Q: What does r2SCAN give for Cd on the Co site in fluorite-type cobalt disilicide (1-in-16 replacement)?
A: The density of states within about 0.4 eV of the Fermi level is 0.295 states/eV per atom.

Q: What does LAK give for hexagonal tantalum diboride?
A: The density of states within about 0.4 eV of the Fermi level is 0.308 states/eV per atom.

Task: estimate the BEEF-vdW result for Mg2PdAu3Zn10 (Cm).
Answer: density of states within about 0.4 eV of the Fermi level 0.283 states/eV per atom

Task: estimate the PBEsol result for Cu substituting for Pt in Rh7Pt (Fm-3m) (1 in 4).
Answer: density of states within about 0.4 eV of the Fermi level 1.386 states/eV per atom

Q: What does r2SCAN+SOC give for Hf on the Ti site in hexagonal GaTi3Zr3Sb2 (P-62m) (doped with 16.7% hafnium)?
A: The density of states within about 0.4 eV of the Fermi level is 0.515 states/eV per atom.

Q: What does PBEsol give for tetragonal Fe2Ba3O5Te (P4/mmm) (remark: not the ground state)?
A: The density of states within about 0.4 eV of the Fermi level is 0.468 states/eV per atom, the spin polarisation near the Fermi level is -23.16 % and the largest spin moment on one atom is 3.213 μB.

Q: What does SOGGA give for triclinic In3GaZn8La3 (P1) (pair in the far arrangement)?
A: The density of states within about 0.4 eV of the Fermi level is 0.425 states/eV per atom.

Task: estimate the HSE06 result for a neutral Mo vacancy (site 1 of 2) in Ta5Mo3 (P4/mmm) (32-atom cell).
Answer: density of states within about 0.4 eV of the Fermi level 0.722 states/eV per atom

Q: What does r2SCAN give for tetragonal Ni4PdFe4Mn (P4mm)?
A: The density of states within about 0.4 eV of the Fermi level is 0.607 states/eV per atom, the spin polarisation near the Fermi level is -53.66 % and the largest spin moment on one atom is 3.706 μB.

Task: estimate the PBEsol result for a neutral W-on-Au antisite in WPt6Au (P4/mmm) (32-atom cell).
Answer: density of states within about 0.4 eV of the Fermi level 0.721 states/eV per atom

Task: estimate the r2SCAN result for Ca on the La site in rhombohedral Co2RuLa (R3m) (1-in-8 replacement).
Answer: density of states within about 0.4 eV of the Fermi level 0.775 states/eV per atom, spin polarisation near the Fermi level -27.01 %, net spin moment of the cell 23.84 μB and largest spin moment on one atom 1.549 μB

Q: What does r2SCAN give for Ni on the Co site (site 2 of 3) in tetragonal Al4Co5Nb (P4/mmm) (1-in-20 replacement)?
A: The density of states within about 0.4 eV of the Fermi level is 0.407 states/eV per atom.

Q: What does optPBE-vdW give for a neutral Se vacancy (5-fold site) in tetragonal ZrSc6Se8 (I4/mmm) (30-atom supercell)?
A: The density of states within about 0.4 eV of the Fermi level is 0.575 states/eV per atom.

Q: What does HSE06 give for LaMo11Ir4 (P1) (far pair) (remark: doubtful: the cells may differ in a second way, such as a distortion that only some of them made, so their differences needn't come from the stated change)?
A: The density of states within about 0.4 eV of the Fermi level is 0.746 states/eV per atom.

Task: estimate the PBEsol result for monoclinic Al6Cu3NiCo2 (Cm).
Answer: density of states within about 0.4 eV of the Fermi level 0.362 states/eV per atom and spin polarisation near the Fermi level -2.07 %

Q: What does BEEF-vdW give for a neutral Co vacancy (site 1 of 2) in orthorhombic Co3RuSi8 (Fmmm) (24-atom supercell)?
A: The density of states within about 0.4 eV of the Fermi level is 0.400 states/eV per atom.

Q: What does PBEsol give for tetragonal Sn6Fe4Y (I-42m)?
A: The density of states within about 0.4 eV of the Fermi level is 0.871 states/eV per atom, the spin polarisation near the Fermi level is -28.20 % and the largest spin moment on one atom is 0.303 μB.

Task: estimate the r2SCAN result for monoclinic RuCa2LiO6 (P2_1/c).
Answer: density of states within about 0.4 eV of the Fermi level 0.336 states/eV per atom, spin polarisation near the Fermi level 82.03 % and largest spin moment on one atom 0.630 μB

Task: estimate the HSE06 result for Hf2CSb (R-3m).
Answer: density of states within about 0.4 eV of the Fermi level 0.419 states/eV per atom

Q: What does HSE03 give for a neutral Ni vacancy in tetragonal Cu3Ni (I4/mmm) (32-atom supercell)?
A: The density of states within about 0.4 eV of the Fermi level is 0.302 states/eV per atom.

Q: What does HSE06+D3(BJ) give for TaPt2S2Se4 (P3m1)?
A: The density of states within about 0.4 eV of the Fermi level is 0.182 states/eV per atom.

Task: estimate the r2SCAN result for a neutral Zr vacancy (site 2 of 2) in orthorhombic Co4Zr3Hf (Pmmm) (32-atom supercell).
Answer: density of states within about 0.4 eV of the Fermi level 0.894 states/eV per atom

Task: estimate the r2SCAN result for tetragonal CdZr2Mg2 (I4/mmm).
Answer: density of states within about 0.4 eV of the Fermi level 0.825 states/eV per atom

Q: What does PBEsol give for Pb substituting for Sb in Sc2Ti2BiSb (I4mm) (1 in 5)?
A: The density of states within about 0.4 eV of the Fermi level is 1.139 states/eV per atom.